Calculated properties

At the optB88-vdW level, wurtzite MgTe in P63mc (+1.5% biaxial strain in the (0001) plane) shows a reciprocal of the direction-averaged inverse hole effective mass of 0.406 m0, a total energy per atom referenced to zero strain of 3.024 meV per atom and a mean in-plane stress (negative in compression) of 0.922 GPa.